| crystal | symmetry | observed | theory | result |
|---|---|---|---|---|
| MnTiO₄ | P4/m, #83 | - | r²SCAN+U | computed min. direct gap 2.32 eV |
| LaBeGe | P6₃/mmc, #194 | - | r2SCAN | atomic volume 21.0 Å3/atom |
| Sc₁₂Hf₁₁WN₂₄ | P-3m1, #164 | - | r2SCAN | B0 247 GPa |
| ordered Ba₀.₅Sr₀.₅TiO₃ | R3m, #160 | Ba0.5Sr0.5TiO3 (alloy, Pm-3m): optical gap 3.96 eV (film) | r2SCAN | computed energy gap 2.63 eV |